Computed values

r²SCAN+rVV10 predicts that an individual Au adatom at the Al(111) B-step with triangular microfacets (remark: this method missed its lab check on barriers) has a terrace migration energy for hopping, upper terrace of 0.106 eV, a ledge diffusion barrier, hopping at the foot of the step of 0.626 eV, an E_hop for descent over the step (from the upper edge) of 0.262 eV, an Ehrlich–Schwoebel barrier for hopping (step-descent saddle energy minus terrace saddle energy) of 0.142 eV, an E_ex for descent of the step (from the upper edge) of 0.075 eV and a Schwoebel barrier for exchange at the step edge (descent saddle less terrace saddle) of -0.044 eV.

r²SCAN+rVV10 gives a stepped Mo(110) surface with a single Bi adatom at a close-packed step (remark: this method missed its lab check on barriers; the slab's magnetism may be an artefact) a terrace migration energy for hopping, upper terrace of 0.541 eV, a ledge diffusion barrier, hopping at the foot of the step of 0.441 eV, an E_hop for descent over the step (from the upper edge) of 0.816 eV, an Ehrlich–Schwoebel barrier for hopping (step-descent saddle energy minus terrace saddle energy) of 0.556 eV, an E_ex for descent of the step (from the upper edge) of 1.054 eV and a Schwoebel barrier for exchange at the step edge (descent saddle less terrace saddle) of 0.794 eV.